Computed values

r2SCAN with HSE06 band edges gives IrGe on CdSe(0001) (remark: this method failed a lab check: a barrier's change between two contacts on one III–V crystal; this method failed a lab check: a barrier's change between two nitrides or other such compounds on Si or Ge) a Schottky barrier to the conduction band of -0.177 eV and a Schottky barrier to the valence band of 1.59 eV.

r2SCAN+rVV10 with HSE06 band edges gives Pbam Ru5Si3(010) on Fd-3m Ge(100), fit 2 (remark: this method failed a lab check: a barrier's change between two metals on one substrate) a Schottky barrier to the conduction band of 0.747 eV and a Schottky barrier to the valence band of -0.0764 eV.

r2SCAN+rVV10 with HSE06 band edges gives Im-3m Na (100) on F-43m GaSb (100), lattice match 2 (remark: this method failed a lab check: a barrier's change between two metals on one substrate) a Schottky barrier to the conduction band of 0.252 eV and a Schottky barrier to the valence band of 0.362 eV.

r2SCAN+rVV10 with HSE06 band edges gives I4/mcm CuAl2 (211) on F-43m TiPtSn (110) (remark: this method failed a lab check: a barrier's change between two metals on one substrate) a Schottky barrier to the conduction band of 0.617 eV and a Schottky barrier to the valence band of 0.589 eV.

r2SCAN+rVV10 with HSE06 band edges predicts that R-3m Bi (01-12) on Fm-3m CaSe (100) (remark: this method failed a lab check: a barrier's change between two metals on one substrate) has a Schottky barrier to the conduction band of 1.52 eV and a Schottky barrier to the valence band of 1.32 eV.

r2SCAN+rVV10 with HSE06 band edges predicts that Pm-3m TiIr3 (110) on P42/mnm SnO2 (100), lattice match 2 (remark: this method failed a lab check: a barrier's change between two metals on one substrate) has a Schottky barrier to the conduction band of -0.314 eV and a Schottky barrier to the valence band of 3.17 eV.

r2SCAN with HSE06 band edges predicts that the SiGe (100)–Bi interface has a Schottky barrier to the conduction band of 0.571 eV and a Schottky barrier to the valence band of 0.463 eV.

r2SCAN+rVV10 with HSE06 band edges gives P6/mmm TaB2 (10-11) on R-3c InF3 (10-14), lattice match 2 (remark: this method failed a lab check: a barrier's change between two metals on one substrate) a Schottky barrier to the conduction band of 1.14 eV and a Schottky barrier to the valence band of 5.30 eV.

r2SCAN+rVV10 with HSE06 band edges gives W(110) on BeAl2O4(100) (olivine structure) a Schottky barrier to the conduction band of 4.57 eV.

r2SCAN+rVV10 with HSE06 band edges predicts that Fm-3m Au (110) on Pnma LaRhO3 (001) (remark: this method failed a lab check: a barrier's change between two metals on one substrate) has a Schottky barrier to the conduction band of 1.16 eV and a Schottky barrier to the valence band of 0.989 eV.

r2SCAN+rVV10 with HSE06 band edges gives P63/mmc Zn (0001) on Pnma Sb2Se3 (100) (remark: this method failed a lab check: a barrier's change between two metals on one substrate) a Schottky barrier to the conduction band of 0.0864 eV and a Schottky barrier to the valence band of 1.25 eV.

r2SCAN+rVV10 with HSE06 band edges predicts that P63/mmc AuSn (10-11) on P-3m1 MgCl2 (0001) (remark: this method failed a lab check: a barrier's change between two metals on one substrate) has a Schottky barrier to the conduction band of 2.28 eV and a Schottky barrier to the valence band of 4.72 eV.

r2SCAN+rVV10 with HSE06 band edges gives a Zr (0001)/LaScO3 (100) (orthorhombic perovskite structure) stack a Schottky barrier to the conduction band of 1.44 eV.

r2SCAN+rVV10 with HSE06 band edges predicts that Pbam Y4C5 (100) on Fm-3m Li2S (110) (remark: this method failed a lab check: a barrier's change between two metals on one substrate) has a Schottky barrier to the conduction band of 1.43 eV and a Schottky barrier to the valence band of 2.89 eV.

r2SCAN+rVV10 with HSE06 band edges gives Fm-3m Au (100) on Pm-3m TlBr (110), lattice match 3 (remark: this method failed a lab check: a barrier's change between two metals on one substrate) a Schottky barrier to the conduction band of 0.496 eV and a Schottky barrier to the valence band of 1.35 eV.

r2SCAN+rVV10 with HSE06 band edges predicts that monolayer PtTe2 in contact with NbS2 (remark: this method failed a lab check: a barrier's change between two contacts, against spectra) has a Schottky barrier to the conduction band of 0.999 eV and a Schottky barrier to the valence band of -0.348 eV.